compound & symmetry & theory & heat of formation [eV/atom] \\
\hline
LaAg2VO5 & I4/mcm & GGA-PBEsol & -1.9 \\
cesium thorium iodide CsTh$_{2}$I$_{5}$ & P$\bar{1}$, no. 2 & r2SCAN+rVV10 & -1.3 \\
scandium palladium arsenide ScPdAs & F$\bar{4}$3m, no. 216 & r2SCAN meta-GGA & -1.1 \\
Zn$_{2}$SnSiN$_{4}$ & Pmn2$_{1}$, no. 31 & r2SCAN+rVV10 & -0.6 \\